DFT results

## vitreous As₂Se₃, reaction As-As + HCl → As-Cl + H-As of one molecule with one As-As bond, at one 2.5 Å bond picked as typical, with the attacked As bonded to 2 Se and 1 As, and the leaving As to 2 Se and 1 As at angles of 89° and 101° to the bond, with the molecule beside it, before it reacts
r2SCAN+rVV10 results
remark: a learned potential made the glass
distance d between the As at the site of attack and the leaving As: 2.49 Å
distance of the molecule's chlorine atom from the attacked arsenic atom: 3.70 Å
r(Cl_mol···H_transferred): 1.36 Å
distance between the leaving As and the transferred H: 5.02 Å